Formula  Space group  Theory  Cell volume per atom [Å3/atom]
Pb₃HfO₈  Cmmm  HSE06  13.5
Ni₆V₂O₉  R-3  HSE06  9.6
Hf₁₁MoN₁₆  P2  HSEsol  10.4
KTlGaAlSe₄  I222  HSE06  26.8
Mg₂Be₁₇  R-3m  r2SCAN  9.3
Sr₂CdTeO₆  P2₁/c  r²SCAN+rVV10  13.6
Rh₂InGa  P4/mmm  r2SCAN  15.0
Na₂Gd₂HfSi₃O₁₂  Ibca  r2SCAN  12.1
YMgBePN₄  I-4  r2SCAN  10.3
CsBa₃Si₄  P2₁/m  r²SCAN+rVV10  32.4
YbNiIn₂  Cmcm  PBEsol  20.2
α-silver(II) sulfate  C2/c  r²SCAN+rVV10  12.6